Calculated properties

r2SCAN+D3(BJ) gives a neutral N interstitial (N_i) in orthorhombic Ti5NbRu6 (space group Immm) (24-atom cell) a density of states within about 0.4 eV of the Fermi level of 0.397 states/eV per atom.
HSE06 hybrid DFT gives As incorporated on the Pt sublattice (As_Pt) in trigonal Pt2In3 (space group P-3m1) (1 in 12) a density of states within about 0.4 eV of the Fermi level of 0.215 states/eV per atom.
DFT (PBEsol) predicts that W incorporated on the Ta sublattice (W_Ta) in cubic TaPdCu4 (space group F-43m) (1 in 4) (remark: doubtful: the average over energy may be far from the value at the Fermi level itself, and can even change the other way) has a density of states within about 0.4 eV of the Fermi level of 0.489 states/eV per atom.
r2SCAN+D3(BJ) gives rhombohedral copper indium telluride (CuInTe2) (space group R3m) a density of states within about 0.4 eV of the Fermi level of 0.126 states/eV per atom.
DFT (PBEsol) gives Cu incorporated on the Nb sublattice (Cu_Nb) in trigonal niobium monosulfide (NbS) (space group P3m1) (1 in 18) a density of states within about 0.4 eV of the Fermi level of 0.545 states/eV per atom.
r2SCAN meta-GGA gives Li incorporated on the Ag sublattice (Li_Ag) (site 1 of 2) in triclinic Ag4Al5 (space group P-1) (1 in 16) a density of states within about 0.4 eV of the Fermi level of 0.316 states/eV per atom.
r2SCAN meta-GGA gives Mo incorporated on the As sublattice (Mo_As) in cubic Cu3AsS4 (space group P-43m) (1 in 4) a density of states within about 0.4 eV of the Fermi level of 0.292 states/eV per atom.
r2SCAN meta-GGA gives I incorporated on the Se sublattice (I_Se) in monoclinic MgAgSe2O6 (space group C2/m) (1 in 6) a density of states within about 0.4 eV of the Fermi level of 0.215 states/eV per atom.
r2SCAN+SOC predicts that PtPd3Te8 (space group P-3m1) has a density of states within about 0.4 eV of the Fermi level of 0.455 states/eV per atom.
r2SCAN+D3(BJ)-ATM+SOC gives orthorhombic La4PtPd3 (space group Pmm2) a density of states within about 0.4 eV of the Fermi level of 0.739 states/eV per atom.
HSEsol predicts that a neutral Zn interstitial (Zn_i) in tetragonal La2Pd5Zn2 (space group P4/mmm) (36-atom cell) has a density of states within about 0.4 eV of the Fermi level of 0.348 states/eV per atom.
DFT (PBEsol) predicts that B substituting for C (next to 2 Ta and 4 Ti) in Ti2TaNbC4 (space group Pmmm) (1 in 16) has a density of states within about 0.4 eV of the Fermi level of 0.291 states/eV per atom.
TM predicts that TiSnSe4 (space group C2/m) has a density of states within about 0.4 eV of the Fermi level of 0.376 states/eV per atom.
HSE06 hybrid DFT predicts that the neutral Sc vacancy (V_Sc) (13-fold site) in monoclinic Sc3Pd2Ge4 (space group C2/m) (27-atom cell) has a density of states within about 0.4 eV of the Fermi level of 0.353 states/eV per atom.
DFT (PBEsol) gives trigonal In5AlN4P2 (space group P3m1) a density of states within about 0.4 eV of the Fermi level of 0.104 states/eV per atom, a shear modulus (Hill average) of 34.67 GPa, a Young's modulus (Hill average) of 93.58 GPa, an elastic constant C11 of 146.2 GPa, an elastic constant C12 of 79.49 GPa and an elastic constant C13 of 72.13 GPa.
DFT (PBEsol) gives trigonal Zr3TaW8 (space group P3m1) a density of states within about 0.4 eV of the Fermi level of 0.564 states/eV per atom, a shear modulus (Hill average) of 87.83 GPa, a Young's modulus (Hill average) of 234.4 GPa, a highest zone-centre vibration of the computed cell of 264.0 cm⁻¹, an energy of mixing from TaW2 and ZrW2 in the P63/mmc structure of -7.236 meV/atom and a Poisson's ratio (Hill average) of 0.335.
DFT-LDA gives Hf2Ti5N7 (space group R-3m) a density of states within about 0.4 eV of the Fermi level of 0.391 states/eV per atom.
r2SCAN+rVV10 gives Zr2CrZn (space group P4/mmm) a density of states within about 0.4 eV of the Fermi level of 1.080 states/eV per atom.
r2SCAN+rVV10 gives Fe incorporated on the Co sublattice (Fe_Co) in hexagonal Sc3CoIn (space group P63/mmc) (1 in 6) a density of states within about 0.4 eV of the Fermi level of 0.789 states/eV per atom.
BEEF-vdW gives orthorhombic HfCoAs (space group Pnma) a density of states within about 0.4 eV of the Fermi level of 0.448 states/eV per atom.
r2SCAN+SOC predicts that Ca incorporated on the Sr sublattice (Ca_Sr) in orthorhombic Sr2MgGa3Al4 (space group C222) (1 in 6) has a density of states within about 0.4 eV of the Fermi level of 0.241 states/eV per atom.
r2SCAN meta-GGA predicts that tetragonal CaRh2Ge2 (space group I4/mmm) has a density of states within about 0.4 eV of the Fermi level of 0.332 states/eV per atom.
vdW-DF2 gives substitutional Nb (Nb_Ti) (11-fold site) in omega-phase titanium (1 in 48) a density of states within about 0.4 eV of the Fermi level of 1.265 states/eV per atom.
HSE06 hybrid DFT gives tetragonal TiAuAl2 (space group P4/mmm) a density of states within about 0.4 eV of the Fermi level of 0.361 states/eV per atom.
HSE06 hybrid DFT gives the neutral Te vacancy (V_Te) (site 1 of 5) in triclinic TiMo3Se3Te5 (space group P1) (24-atom cell) a density of states within about 0.4 eV of the Fermi level of 0.288 states/eV per atom.
r2SCAN meta-GGA predicts that Ni incorporated on the Pt sublattice (Ni_Pt) in B20 PtAl (1 in 32) (remark: doubtful) has a density of states within about 0.4 eV of the Fermi level of 0.192 states/eV per atom.
HSE12s predicts that Bi2Te3-type diindium tritelluride (space group R-3m) has a density of states within about 0.4 eV of the Fermi level of 0.225 states/eV per atom.
r2SCAN meta-GGA predicts that a neutral Co vacancy in CoAgCu3 (space group R3m) (35-atom cell) has a density of states within about 0.4 eV of the Fermi level of 0.403 states/eV per atom, a spin polarisation near the Fermi level of -30.52 %, a net spin moment of the cell of 11.34 μB and a largest spin moment on one atom of 1.973 μB.
r2SCAN+SOC predicts that a neutral Mo interstitial in Mo3N2 (space group C2/c) (30-atom cell) has a density of states within about 0.4 eV of the Fermi level of 0.491 states/eV per atom.
MS-PBEl gives Pd4Cd3Ag2 (space group Immm) a density of states within about 0.4 eV of the Fermi level of 0.342 states/eV per atom.
DFT-LDA gives neutral antisite In on the Sc sublattice (In_Sc) in rhombohedral Sc3Ag3InSe8 (space group R-3m) (30-atom cell) a density of states within about 0.4 eV of the Fermi level of 0.433 states/eV per atom.
r2SCAN+rVV10 predicts that Mn incorporated on the Ti sublattice (Mn_Ti) in tetragonal ZrTi2TaGe2 (space group P4mm) (1 in 8) (remark: doubtful: the cells may be in different spin or electronic states, so their differences needn't come from the stated change) has a density of states within about 0.4 eV of the Fermi level of 0.539 states/eV per atom.